Computed values

| crystal | symmetry | method | magnetic moment [μB per atom] |
|---|---|---|---|
| triclinic GaNp₃O₁₂Tl₂ | P1̄, No. 2 | r2SCAN+U | 0.00 |
| Na8VP4 | Fd-3m | r²SCAN | 0.08 |
| monoclinic BrCl₆Rb₂V | C2, No. 5 | r2SCAN+rVV10 | 0.00 |
| tetragonal Al₂Co₄ScTi | P4/mmm, No. 123 | r²SCAN | 0.00 |